Calculated properties

| formula | system | method | remark | result |
|---|---|---|---|---|
| W(110) (clean surface) | bis(cyclopentadienyl)dihydridomolybdenum adsorbed on a full inhibitor layer of butanethiol (bound by BuSH → C4H9S* + ½ H2; 6.1 per nm²), less one molecule per cell,, cell footprint 1.48 nm² | r2SCAN+rVV10 | the reference layer relaxed to a lower form | minimum molecule–inhibitor H–H distance 2.14 Å; height of the precursor Mo atom above the topmost heavy atom of the undisturbed layer 2.2 Å; net Bader charge of the adsorbed molecule 0.00 e |
| amorphous HfO$_2$ film surface with an areal OH density of 6.7/nm² | tetrakis(dimethylamido)hafnium adsorbed on a full inhibitor layer of butyl(dimethylamino)dimethylsilane (bound by SiMe2(nBu)(NMe2) + H* → SiC6H15* + C2H7N; 2.5 per nm²), cell footprint 1.19 nm² | r2SCAN+rVV10 | one patch of a glass that a learned potential made | minimum molecule–inhibitor H–H distance 2.13 Å; height of the precursor Hf atom above the topmost heavy atom of the undisturbed layer 0.9 Å; net Bader charge of the adsorbed molecule 0.01 e |
| wurtzite CoO(0001) with 5.7 bridging OH per nm² (a model of native cobalt oxide) | bis(ethylcyclopentadienyl)ruthenium adsorbed on a full inhibitor layer of 3-hexyne (bound by hexyne + H* → C6H11*; 2.8 per nm²), cell footprint 1.40 nm² | r2SCAN+rVV10 | - | minimum molecule–inhibitor H–H distance 2.21 Å; height of the precursor Ru atom above the topmost heavy atom of the undisturbed layer 2.3 Å; net Bader charge of the adsorbed molecule 0.01 e |
| Ru(0001) (clean surface) | tetrakis(dimethylamido)hafnium adsorbed on a full inhibitor layer of 1-hexene (bound by BuCHCH2 → C6H11* + ½ H2; 4.4 per nm²), less one molecule per cell,, cell footprint 1.57 nm² | r2SCAN+rVV10 | - | minimum molecule–inhibitor H–H distance 2.13 Å; height of the precursor Hf atom above the topmost heavy atom of the undisturbed layer -0.4 Å; net Bader charge of the adsorbed molecule 0.00 e |
| Si0.5Ge0.5(100), with OH on each dimer's Si and H on its Ge, on alternate sides of the row | tricarbonyl(trimethylenemethane)ruthenium adsorbed on a full inhibitor layer of (dimethylamino)trimethylsilane (bound by SiMe3(NMe2) + H* → SiC3H9* + C2H7N; 3.3 per nm²), less one molecule per cell,, 1.22 nm² cell | r2SCAN+rVV10 | one random arrangement of the alloy | minimum molecule–inhibitor H–H distance 2.15 Å; height of the precursor Ru atom above the topmost heavy atom of the undisturbed layer 1.0 Å |
| bare Cu(111) | dimethylbis(methylcyclopentadienyl)hafnium adsorbed on a full inhibitor layer of butanethiol (bound by BuSH → C4H9S* + ½ H2; 6.1 per nm²), less one molecule per cell,, 1.48 nm² cell | r2SCAN+rVV10 | - | minimum molecule–inhibitor H–H distance 2.23 Å; height of the precursor Hf atom above the topmost heavy atom of the undisturbed layer 2.3 Å; net Bader charge of the adsorbed molecule 0.01 e |
| Pt(111) (clean surface) | tricarbonyl(trimethylenemethane)ruthenium adsorbed on a full inhibitor layer of 3-hexyne (bound by hexyne → C6H9* + ½ H2; 3.0 per nm²), cell footprint 1.67 nm² | r2SCAN+rVV10 | - | minimum molecule–inhibitor H–H distance 2.02 Å; height of the precursor Ru atom above the topmost heavy atom of the undisturbed layer 2.3 Å; net Bader charge of the adsorbed molecule -0.01 e |
| amorphous SiO$_2$ film surface with an areal OH density of 4.1/nm² | bis(ethylcyclopentadienyl)ruthenium adsorbed on a full inhibitor layer of octylphosphonic acid (bound by OctPO3H2 + OH* → PC8H18O3* + H2O; 4.1 per nm²), cell footprint 1.45 nm² | r2SCAN+rVV10 | one patch of a glass that a learned potential made; the slab has a lower form | minimum molecule–inhibitor H–H distance 2.22 Å; height of the precursor Ru atom above the topmost heavy atom of the undisturbed layer 1.4 Å; net Bader charge of the adsorbed molecule 0.01 e |
| amorphous Al2O3 with 7.2 OH per nm² | tetrakis(dimethylamido)molybdenum adsorbed on a full inhibitor layer of acetic acid (bound by AcOH + OH* → C2H3O2* + H2O; 5.4 per nm²), less one molecule per cell,, 1.11 nm² cell | r2SCAN+rVV10 | a state may have taken a lower form of the layer; one patch of a glass that a learned potential made; the reference layer relaxed to a lower form; the slab has a lower form | minimum molecule–inhibitor H–H distance 2.04 Å; height of the precursor Mo atom above the topmost heavy atom of the undisturbed layer 1.2 Å; net Bader charge of the adsorbed molecule 0.03 e |
| Rh(111) (clean surface) | tetrakis(dimethylamido)hafnium adsorbed on a full inhibitor layer of butanethiol (bound by BuSH → C4H9S* + ½ H2; 7.0 per nm²), cell footprint 0.99 nm² | r2SCAN+rVV10 | r2SCAN+rVV10's magnetism here may be an artefact | minimum molecule–inhibitor H–H distance 2.22 Å; height of the precursor Hf atom above the topmost heavy atom of the undisturbed layer 4.3 Å; net Bader charge of the adsorbed molecule 0.01 e |
| clean NiAl(110) surface | bis(ethylcyclopentadienyl)ruthenium adsorbed on a full inhibitor layer of aniline (bound by aniline → C6H6N* + ½ H2; 4.3 per nm²), cell footprint 0.92 nm² | r2SCAN+rVV10 | - | minimum molecule–inhibitor H–H distance 2.13 Å; height of the precursor Ru atom above the topmost heavy atom of the undisturbed layer 2.8 Å; net Bader charge of the adsorbed molecule 0.00 e |